gaseous Mg(allyl)⁺, singlet, cation of: (allyl)magnesium
functional: PBE0-D3(BJ)//ωB97X-D3(BJ)
electronic energy of the triplet relative to the singlet: 0.32 eV

gaseous Mn(CO)5⁺, singlet, cation of: pentacarbonylmanganese
functional: ωB97M-V//ωB97X-D3(BJ)
electronic energy of the triplet relative to the singlet: 0.42 eV

gaseous IrI4⁺, singlet, cation of: iridium tetraiodide
functional: r2SCAN-D4//ωB97X-D3(BJ)
electronic energy of the triplet relative to the singlet: 0.52 eV

gaseous ScCl2⁻, singlet, anion of: scandium dichloride
functional: r2SCAN-D4//ωB97X-D3(BJ)
electronic energy of the triplet relative to the singlet: 0.09 eV